First-principles data

We ran DFT-HSE06 on a neutral Se vacancy in a sheet of SiSbSe3 (30-atom cell, from the pure elements) (remark: doubtful: it includes the strain energy of another functional's geometry) and found that its ΔEf is 1.93 eV.
When a neutral As vacancy (site 2 of 2) in TaNb3As2P2 (C2) (32-atom cell, from the pure elements) is calculated with SevenNet-l3i5 (machine-learned potential), the ΔEf is 3.13 eV.
When a neutral vacancy on the Ti sublattice (VTi) in TiCr2Mn (F-43m) (supercell size: 32 atoms, reference: pure elements) is calculated with DFT-r2SCAN (remark: doubtful: the cells may be in different spin or electronic states, so their differences needn't come from the stated change), the ΔEf is -0.92 eV.
We ran DFT-PBEsol on neutral antisite Nb on the As sublattice (NbAs) (site 6 of 6) in NbMo3As6 (Cm) (supercell size: 30 atoms, reference: pure elements) and found that its ΔEf is 2.17 eV.
When a neutral vacancy on the Te sublattice (VTe) in Pt2S2SeTe (P2/m) (supercell size: 24 atoms, reference: pure elements) is calculated with r²SCAN+rVV10, the ΔEf is 1.33 eV.
When a neutral H interstitial defect (H(i)) in Al8P6AsSb (Amm2) (supercell size: 32 atoms, reference: pure elements) is calculated with DFT-r2SCAN, the ΔEf is 2.13 eV.
When a neutral vacancy on the Pd sublattice (VPd) (11-fold site) in ScPd5S (P4/mmm) (supercell size: 28 atoms, reference: pure elements) is calculated with optB88-vdW (remark: doubtful: it includes the strain energy of another functional's geometry), the ΔEf is 0.87 eV.
When a neutral vacancy on the As sublattice (VAs) (site 4 of 4) in InGa5P2As4 (Pmm2) (supercell size: 24 atoms, reference: pure elements) is calculated with DFT-r2SCAN, the ΔEf is 2.77 eV.
When neutral antisite Ni on the Al sublattice (NiAl) (13-fold site) in NiAl4 (I4/mmm) (supercell size: 45 atoms, chemical potential limit: Al-rich) is calculated with PET-OMAD-S (machine-learned potential), the ΔEf is 0.81 eV.
We ran DFT-r2SCAN on a neutral vacancy on the Po sublattice (VPo) in antifluorite potassium polonide (supercell size: 24 atoms, chemical potential limit: Po-rich) and found that its ΔEf is 3.80 eV.
We ran DFT-PBEsol on a neutral Al-on-Cd antisite in CdAl2Te4 (P-42m) (28-atom cell, from the pure elements) (remark: doubtful) and found that its ΔEf is 0.78 eV.
When a neutral vacancy on the Se sublattice (VSe) (site 7 of 8) in Nb2WMoSe8 (P3m1) (supercell size: 36 atoms, reference: pure elements) is calculated with DFT-r2SCAN (remark: doubtful: it includes the strain energy of another functional's geometry), the ΔEf is 2.34 eV.
When a neutral Cu interstitial defect (Cu(i)) in GaAl3B2P6 (C2) (supercell size: 36 atoms, reference: pure elements) is calculated with optB88-vdW (remark: doubtful: it includes the strain energy of another functional's geometry), the ΔEf is 2.48 eV.
We ran DFT-HSE06 on neutral antisite Ag on the Au sublattice (AgAu) in AuAg2 (I4/mmm) (supercell size: 27 atoms, chemical potential limit: Au-rich) (remark: doubtful: it includes the strain energy of another functional's geometry) and found that its ΔEf is 0.13 eV.
We ran MS-B86bl on a neutral vacancy on the W sublattice (v(W)) (14-fold site) in Ta2VW3 (P4/mmm) (supercell size: 24 atoms, reference: pure elements) (remark: doubtful: it includes the strain energy of another functional's geometry) and found that its ΔEf is 3.63 eV.
When a neutral vacancy on the Al sublattice (VAl) (site 3 of 4) in Ti2NbAl9 (Immm) (supercell size: 36 atoms, reference: pure elements) is calculated with DFT-PBEsol, the ΔEf is 2.77 eV.
When a neutral O interstitial defect (O(i)) in In2AsSb (Pmc2_1) (supercell size: 32 atoms, reference: pure elements) is calculated with TM (remark: doubtful: it includes the strain energy of another functional's geometry), the ΔEf is -1.37 eV.
When a neutral W vacancy (site 2 of 3) in Ta2NbW5 (Pmm2) (32-atom cell, from the pure elements) is calculated with DFT (LDA) (remark: doubtful: it includes the strain energy of another functional's geometry), the ΔEf is 4.18 eV.
When a neutral Ba vacancy in NaBa3SbO6 (R-3c) (44-atom cell, from the pure elements) is calculated with PET-OMat-S+D3(BJ) (machine-learned potential), the ΔEf is 7.95 eV.
When a neutral H interstitial defect (H(i)) in Zr2IrNi3Si4 (P-4m2) (supercell size: 40 atoms, reference: pure elements) is calculated with DFT-HSE06 (remark: doubtful: it includes the strain energy of another functional's geometry), the ΔEf is 0.77 eV.
When a neutral native Ir interstitial (Ir(i)) in La2TiIr4Ge3 (P-4m2) (supercell size: 30 atoms, reference: pure elements) is calculated with AM05 (remark: doubtful: it includes the strain energy of another functional's geometry), the ΔEf is 1.89 eV.
We ran optB88-vdW on a neutral vacancy on the Ga sublattice (VGa) (next to 1 As and 3 P) in Ga4P3As (P222_1) (supercell size: 32 atoms, reference: pure elements) (remark: doubtful: it includes the strain energy of another functional's geometry) and found that its ΔEf is 3.44 eV.
We ran SCAN+rVV10 on a neutral vacancy on the Sc sublattice (VSc) in ScTiNi4Ga2 (P-6m2) (supercell size: 32 atoms, reference: pure elements) (remark: doubtful: it includes the strain energy of another functional's geometry) and found that its ΔEf is 4.82 eV.
When a neutral vacancy on the Se sublattice (v(Se)) (site 2 of 4) in Mo3VSe8 (Pmm2) (supercell size: 24 atoms, reference: pure elements) is calculated with DFT (LDA) (remark: doubtful: it includes the strain energy of another functional's geometry), the ΔEf is 3.06 eV.
When a neutral Rh-on-Ta antisite (next to 2 Rh and 12 Ta) in Ta5Rh (Cmmm) (36-atom cell, Ta-rich) is calculated with optPBE-vdW (remark: doubtful: it includes the strain energy of another functional's geometry), the ΔEf is 0.64 eV.
When a neutral Se vacancy (site 3 of 3) in SrAg2SiSSe3 (P1) (32-atom cell, from the pure elements) is calculated with DFT-PBEsol, the ΔEf is 1.79 eV.
When a neutral vacancy on the Sb sublattice (VSb) (site 5 of 5) in BiSb5Se2Te7 (P3m1) (supercell size: 45 atoms, reference: pure elements) is calculated with rev-vdW-DF2 (remark: doubtful: it includes the strain energy of another functional's geometry), the ΔEf is 1.44 eV.
We ran DFT-r2SCAN on neutral antisite In on the P sublattice (InP) (site 5 of 5) in In2Al6P5As3 (P3m1) (supercell size: 48 atoms, reference: pure elements) and found that its ΔEf is 4.08 eV.
When a neutral In vacancy (next to 10 In and 2 Y) in YIn7 (Fm-3m) (32-atom cell, Y-rich) is calculated with DFT-HSE06 (remark: doubtful: it includes the strain energy of another functional's geometry), the ΔEf is 0.40 eV.
We ran PET-MAD-S 1.6+D3(BJ) (machine-learned potential) on a neutral vacancy on the Cd sublattice (VCd) (site 2 of 3) in PbCd5Se6 (R3) (supercell size: 24 atoms, reference: pure elements) and found that its ΔEf is 2.23 eV.
We ran DFT-r2SCAN on a neutral native Sc interstitial (Sc(i)) in Sc5CO5 (C2/m) (supercell size: 33 atoms, reference: pure elements) and found that its ΔEf is -0.69 eV.
When a neutral vacancy on the Al sublattice (VAl) in ScGa2AlN4 (Amm2) (supercell size: 32 atoms, reference: pure elements) is calculated with DFT-PBEsol, the ΔEf is 9.04 eV.